* MoNb8Ti2 (C2/m): r2SCAN mean Bader basin volume (Ti) 12.3 Å³, mean Bader basin volume (Nb) 18.7 Å³, mean Bader basin volume (Mo) 19.4 Å³